Computed values

| crystal | symmetry | theory | cell volume per atom [Å^3/atom] |
|---|---|---|---|
| trigonal Cs$_{3}$RbZn$_{2}$F$_{9}$ | P$\bar{3}$m1 | r²SCAN | 17.6 |
| cubic Y$_{7}$S$_{8}$ | Fm$\bar{3}$m | r²SCAN | 22.4 |
| rhombohedral Fr$_{4}$KLiGa$_{2}$F$_{12}$ | R$\bar{3}$m | r²SCAN | 18.3 |
| monoclinic RbPuF$_{5}$ | C2/c | r²SCAN | 24.1 |
| Rb3Tl2US6 | C2/m | r2SCAN+rVV10 | 28.7 |
| rhombohedral Ta$_{2}$Cr$_{3}$Co | R$\bar{3}$m | r²SCAN | 13.5 |
| monoclinic Y$_{2}$AgSi$_{2}$ | C2/m | r²SCAN | 20.8 |
| LaPd2GaSi | P4/nmm | r²SCAN | 18.9 |
| tetragonal HfPd$_{6}$Al | P4/mmm | r²SCAN | 15.2 |
| Mg3Sb | Pm-3m | r²SCAN | 22.4 |
| NaThON | R-3m | r²SCAN | 15.4 |
| CoMn2S4 | Imma | r²SCAN | 17.4 |